r2SCAN+rVV10 gives an α-In2Se3-type monolayer of Al2Se3 at the transition state of uniform reversal with its dipole like the polar form's (the polar form is taken with its fourfold metal below and sixfold above, in an applied vertical field D/ε0, positive upward, atoms held fixed) (remark: not checked against measurements) an energy relative to the polar phase under an electric field of 2 V/nm of 118.95 meV per 5-atom cell.